Calculated properties

We ran r²SCAN on a LaSrTeSe(11-20) slab (#160) (11.0 Å film) and found that its DOS near E_F (about ±0.2 eV) is 0.511 states/eV per atom. When a Cu3Ti(0001) slab (#194) (8.3 Å film) is calculated with v2-sregTM, the DOS near E_F (about ±0.2 eV) is 1.149 states/eV per atom. When an In4Rh3(0001) slab (#166) (7.2 Å film) is calculated with LDA (VWN), the DOS near E_F (about ±0.2 eV) is 0.601 states/eV per atom. When an Al2Zn3Cu4(10-10) slab (#164) (7.2 Å film) is calculated with HSE (remark: doubtful: the cells may differ in a second way, such as a distortion that only some of them made, so their differences needn't come from the stated change), the DOS near E_F (about ±0.2 eV) is 0.224 states/eV per atom. We ran HISS on an Au2InSb(11-20) slab (#166) (10.4 Å film) (remark: doubtful: the cell's symmetry or starting geometry may have kept it from a lower structure) and found that its DOS near E_F (about ±0.2 eV) is 0.418 states/eV per atom. When MoCrY2CSi2 (#8) is calculated with r²SCAN, the DOS near E_F (about ±0.2 eV) is 0.303 states/eV per atom. We ran rVV10 on a nanosheet of Zr2Se3Te (#8) (2 layers) and found that its DOS near E_F (about ±0.2 eV) is 0.146 states/eV per atom. We ran DFT-LDA on an InAgY4(110) slab (#123) (7.5 Å film) and found that its DOS near E_F (about ±0.2 eV) is 1.130 states/eV per atom. We ran r2SCAN+D3(BJ) on the (100) surface of Zn7Al (I4/mmm) (7.7 Å film) and found that its DOS near E_F (about ±0.2 eV) is 0.359 states/eV per atom. We ran HSE on a (11-20) slab of CuMg2Ca2 (about 8 Å thick (on the ordered crystal's own axes), with Li for the outermost Ca) (remark: doubtful) and found that its DOS near E_F (about ±0.2 eV) is 0.393 states/eV per atom. We ran HSE on an Au6HfMg5(100) slab (#12) (7.0 Å film) and found that its DOS near E_F (about ±0.2 eV) is 0.369 states/eV per atom. When a SnPdRhHf(110) slab (#216) (6.9 Å film) is calculated with DFT-LDA, the DOS near E_F (about ±0.2 eV) is 0.592 states/eV per atom. When Ta2W (Cmcm) is calculated with r²SCAN, the DOS near E_F (about ±0.2 eV) is 0.804 states/eV per atom. We ran DFT-LDA on an IrNbSr(100) slab (#129) (6.8 Å film) and found that its DOS near E_F (about ±0.2 eV) is 1.307 states/eV per atom. When AlZn3Ca (#107) is calculated with HSEsol, the DOS near E_F (about ±0.2 eV) is 0.349 states/eV per atom. When the (100) surface of TiMn2Ga5 (I4/mmm) (3.8 Å film) is calculated with HSE, the DOS near E_F (about ±0.2 eV) is 0.535 states/eV per atom, the degree of spin polarisation around E_F is -38.23 % and the maximum local spin moment is 4.125 μ_B. We ran WC on a Ni5Fe(110) slab (#123) (6.9 Å film) and found that its DOS near E_F (about ±0.2 eV) is 1.406 states/eV per atom, its degree of spin polarisation around E_F is -76.27 % and its maximum local spin moment is 3.022 μ_B. When a Sn2Ag3Au4(100) slab (#12) (8.7 Å film) is calculated with DFT-LDA (remark: doubtful: the cells may differ in a second way, such as a distortion that only some of them made, so their differences needn't come from the stated change), the DOS near E_F (about ±0.2 eV) is 0.272 states/eV per atom. We ran r2SCAN+D3(BJ) on a nanosheet of Ni3RhSe8 (#164) (1 layer) and found that its DOS near E_F (about ±0.2 eV) is 0.360 states/eV per atom. We ran TASK on a (11-20) film of YbHg2 (about 10 Å thick, with Au for the outermost Hg) (remark: doubtful) and found that its DOS near E_F (about ±0.2 eV) is 0.352 states/eV per atom. When an Y2Sb(100) slab (#129) (8.8 Å film) is calculated with HSE, the DOS near E_F (about ±0.2 eV) is 0.928 states/eV per atom. We ran HISS on a Zn5Sc4Ca(101) slab (#123) (6.6 Å film) and found that its DOS near E_F (about ±0.2 eV) is 0.599 states/eV per atom. When a NiNbSi(001) slab (#62) (7.0 Å film) is calculated with SG4, the DOS near E_F (about ±0.2 eV) is 0.978 states/eV per atom. When an Ag3AuLa3(100) slab (#44) (9.3 Å film) is calculated with r2SCAN+SOC, the DOS near E_F (about ±0.2 eV) is 0.781 states/eV per atom. When a (010) film of Zr2O (about 8 Å thick, with Hf for the outermost Zr) is calculated with MS1, the DOS near E_F (about ±0.2 eV) is 0.966 states/eV per atom. We ran GGA-PBEsol on a Co2Ir2Ru(10-10) slab (#164) (4.6 Å film) and found that its DOS near E_F (about ±0.2 eV) is 1.450 states/eV per atom, its degree of spin polarisation around E_F is -35.63 % and its maximum local spin moment is 1.861 μ_B. We ran r2SCAN+D3(BJ)-ATM on a TaZr3N2(010) slab (#63) (11.0 Å film) and found that its DOS near E_F (about ±0.2 eV) is 0.648 states/eV per atom. When a Ga2PdPtZr2(11-20) slab (#187) (6.7 Å film) is calculated with GGA-PBEsol, the DOS near E_F (about ±0.2 eV) is 0.845 states/eV per atom. We ran GGA-PBEsol on a Zn2Ca2Sr(100) slab (#139) (7.4 Å film) and found that its DOS near E_F (about ±0.2 eV) is 0.814 states/eV per atom. We ran HISS on a Ni2PtFe2Mn(110) slab (#99) (3.7 Å film) (remark: not the ground state; doubtful: the cells may be in different spin or electronic states, so their differences needn't come from the stated change) and found that its DOS near E_F (about ±0.2 eV) is 0.224 states/eV per atom, its degree of spin polarisation around E_F is 13.83 % and its maximum local spin moment is 4.375 μ_B. When PtPd3 (P-6m2) is calculated with rVV10, the DOS near E_F (about ±0.2 eV) is 2.049 states/eV per atom and the mean Fermi speed is 2.550 10⁵ m/s. When a (100) slab of In5Hf2 (about 10 Å thick) is calculated with DFT-LDA, the DOS near E_F (about ±0.2 eV) is 0.762 states/eV per atom.